crystal, space group, theory, result
CsCeF5, Immm, r2SCAN, occupation n_2p per F atom 5.5; F 2p-band center vs. VBM (occupied states) -1.11 eV
Au2SeBr3, P-1, r2SCAN+rVV10, stiffness coefficient c11 34.8 GPa; stiffness coefficient c12 16.4 GPa; stiffness coefficient c13 15.1 GPa; stiffness coefficient c22 24.5 GPa; stiffness coefficient c23 12.0 GPa; stiffness coefficient c33 53.6 GPa
Ga2Cr3Mo3, Pmm2, r2SCAN, average partial charge on molybdenum by Bader partitioning -0.06 e; average partial charge on chromium by Bader partitioning 0.36 e; average partial charge on gallium by Bader partitioning -0.46 e
Cs3EuAs2O8, P21/m, r2SCAN, V/N 19.5 Å3/atom
In2Ba5P6, Pbam, r2SCAN+rVV10, theoretical Eg^dir 0.32 eV
InAgCa3, Cmcm, r2SCAN, spectral width of the hyperbolic regime 0.00 eV; interband ε2 averaged over 800–2500 nm 29
CuPtIrZr, Pmmm, r2SCAN, formation energy per atom -0.75 eV atom⁻¹
Sn2Ag3Mg2, Immm, r2SCAN, (ρλ)_max (worst transport axis) 13.3 ×10⁻¹⁶ Ω m²
Rb2PbSnO4, Pmn21, HSE06, theoretical Eg 3.70 eV
Sr2Cu4Al5, Fmmm, r2SCAN, spectral width of the hyperbolic regime 0.00 eV; interband ε2 averaged over 800–2500 nm 32
ThCsSe2F, P21/m, r2SCAN+rVV10, occupation n_5p per Cs atom 6.0; Cs 5p-band center vs. VBM (occupied states) -7.13 eV; occupation n_6d per Th atom 2.0; Th 6d-band center vs. VBM (occupied states) -2.71 eV; occupation n_5f per Th atom 0.6; Th 5f-band center vs. VBM (occupied states) -1.28 eV
PaHgTl2Br6, P1, r2SCAN+rVV10, magnetic moment 0.10 μB per atom
CoNb2B2, Immm, r2SCAN, magnetic moment 0.00 μB per atom
Ga4CoSc, Cmcm, r2SCAN, Sc 3d PDOS at EF (states/eV/Sc atom) 0.44; Co 3d PDOS at EF (states/eV/Co atom) 0.62; Ga 4s PDOS at EF (states/eV/Ga atom) 0.037; Ga 4p PDOS at EF (states/eV/Ga atom) 0.17
PaON, Pnma, r2SCAN, hole mass along the b-axis 0.85 m₀; hole effective mass along [001] 1.4 m₀; effective hole mass parallel to a 3.2 m₀
RuAlInO6, P-31c, r2SCAN, site-averaged Ru spin moment (incl. induced contributions) 1.99 Bohr magnetons
VCeCl6, C2/m, r2SCAN+U+rVV10, shortest V–Cl distance 2.38 Å; shortest Ce–Cl distance 2.73 Å
AlAu6Cu, I4/mmm, r2SCAN, electric field gradient Vzz at Cu -1.48 ×10²¹ V/m²; (Vxx − Vyy)/Vzz at the Cu site 0.00; abs(CQ) for Cu 7.85 MHz; frequency of the uppermost Cu NQR line 3.93 MHz; electric field gradient Vzz at Al -0.24 ×10²¹ V/m²; (Vxx − Vyy)/Vzz at the Al site 0.00
Cs2Rb4Zn2O5, C2/m, HSE06, theoretical Eg^dir 3.09 eV; theoretical E_gap with SO coupling 2.99 eV
RuW2B2, P4/mnc, r2SCAN, formation energy per atom -0.32 eV atom⁻¹
BiCa4SbO, I4mm, r2SCAN+rVV10, modulus of rigidity (G) 34.5 GPa; Young's modulus 84.2 GPa; Poisson's ratio (μ) 0.22; crystal density 4.68 g/cm³; hydrostatic bulk modulus 49.1 GPa; elastic anisotropy (universal index) 0.26
IrCo3, P63/mmc, r2SCAN, Co 3d PDOS at EF (states/eV/Co atom) 0.75; Ir 5d PDOS at EF (states/eV/Ir atom) 0.40
Tl3Ge2Br2Cl5, I4/mmm, r2SCAN+rVV10, formation energy per atom -0.98 eV atom⁻¹
indium(I) selenide (In2Se), C2/m, r2SCAN+rVV10, interband ε2 averaged over 800–2500 nm 19